DFT results

At the HSE06 hybrid DFT level, tetragonal In$_{2}$FeO$_{4}$ (#141) shows a maximum atom-resolved spin moment of 3.529 Bohr magnetons.
According to r²SCAN+rVV10+SOC, copper at the tin position in trigonal Nb$_{2}$ZrSnS$_{8}$ (#156) (1 in 4) has a density of states within about 0.4 eV of the Fermi energy of 0.405 states/eV per atom.
According to HISS, Pt substituting for Ir in IrAg2Zn5 (C2/m) (1 in 4) has a density of states within about 0.4 eV of the Fermi energy of 0.228 states/eV per atom.
According to HLE17, antimony at the sulfur position (next to 1 In, 2 Mg and 1 Sc) in orthorhombic InScMgS$_{4}$ (#74) (1 in 16) (remark: doubtful) has a total spin magnetic moment of the cell of 0.335 Bohr magnetons and a maximum atom-resolved spin moment of 0.120 Bohr magnetons.
According to r2SCAN meta-GGA, Br substituting for O (site 1 of 2) in NiB2O4 (C2/c) (12.5% Br) (remark: not the ground state) has a total spin magnetic moment of the cell of 3 Bohr magnetons and a maximum atom-resolved spin moment of 1.408 Bohr magnetons.
At the RPA@r²SCAN level, triclinic ordered SiSe$_{0.25}$S$_{0.75}$ (#1) shows an E$_{mix}$ (ref. SiSe and SiS, both Cmc21) of 7.524 meV atom⁻¹.
According to HSE06 hybrid DFT, an orthorhombic LiCs$_{2}$Sb(010) slab (#63) (17.5 Å film) has a calculated energy band gap of 0.8 eV.
According to DFT-LDA, the (100) surface of SrCuZnGe2 (P4/nmm) (8.6 Å film) (remark: doubtful: it includes the strain energy of another functional's geometry) has a surface formation energy of 1.2 J/m².
According to DFT (PBEsol), neutral antisite manganese on the arsenic sublattice (site 2 of 2) in tetragonal HfMnAs$_{2}$O$_{8}$ (#119) (36-atom cell) (remark: not the ground state) has a total spin magnetic moment of the cell of 17 Bohr magnetons and a maximum atom-resolved spin moment of 4.297 Bohr magnetons.
According to r2SCAN meta-GGA, a monoclinic InTi$_{3}$N(010) slab (#12) (6.2 Å film) has a work function φ of 3.8 eV.
According to r²SCAN+SOC, a neutral Nb vacancy in Nb6PtAl (Pm-3) (32-atom cell) has a density of states within about 0.4 eV of the Fermi energy of 0.985 states/eV per atom.
According to vdW-DF, a palladium substitutional (site 1 of 2) in germanium-III (1 in 48) has a calculated HOMO-LUMO gap of 0.000 eV.
At the mTASK level, Rb2Si2Se5 (C2/c) shows a calculated largest gap near E$_{F}$ of 4.334 eV and a calculated HOMO-LUMO gap of 4.334 eV.
At the r²SCAN+SOC level, monoclinic PdV$_{4}$Ta$_{4}$ (#8) shows a density of states within about 0.4 eV of the Fermi energy of 0.987 states/eV per atom.
At the r²SCAN+rVV10 level, trigonal ordered NbWSe$_{0.5}$Te$_{3.5}$ (#156) shows a density of states within about 0.4 eV of the Fermi energy of 0.476 states/eV per atom.
At the PET-OMat-S (machine-learned potential) level, monoclinic Al$_{2}$Pt$_{8}$Rh (#12) (remark: without LO-TO splitting) shows an ω$_{max}$(Γ) of 304 cm^-1.